DFT results

compound  symmetry  system  theory  remark  result
1T-tungsten diselenide  P$\bar{3}$m1  -  rVV10  -  mean density of states in a window of roughly ±0.4 eV centred on E$_{F}$ 0.511 states/eV per atom
CdZn3Se3Te  P3m1  (11-20) surface, 10.3 Å film  r2SCAN  -  ionization energy 5.51 eV
intermetallic HfTi$_{3}$Ga$_{2}$  Pmc2$_{1}$  neutral vacant gallium site (VGa) (next to 1 Hf and 8 Ti), 24-atom cell, μ$_{i}$ = μ$_{i}$(pure element)  r2SCAN-L  doubtful: it includes the strain energy of another functional's geometry  E$_{f}$ 2.65 eV
intermetallic Y$_{3}$NiIn$_{5}$  P$\bar{6}$2m  (10$\bar{1}$0) surface, thickness t = 6.4 Å  r2SCAN  -  nearest-neighbor distance averaged over all atoms 2.844 Å; film thickness measured between the outermost atomic centers 4.984 Å; minimum nearest-neighbour distance 2.712 Å